First-principles data

Task: estimate the HSE result for In$_3$PaF$_8$ (Pm$\bar{3}$m).
Answer: calculated least direct gap 3.06 eV, calculated band gap with spin-orbit coupling 2.86 eV and calculated least direct gap with spin-orbit coupling 2.99 eV

Q: What does r²SCAN give for Ti$_6$Ir$_7$Al$_{16}$ (Fm$\bar{3}$m)?
A: The field gradient Vzz (Ti) is 3.57 ×10²¹ V/m², the field gradient's asymmetry (Ti) is 0.00, the quadrupole coupling size (Ti) is 21.3 MHz and the highest NQR line (Ti) is 4.57 MHz.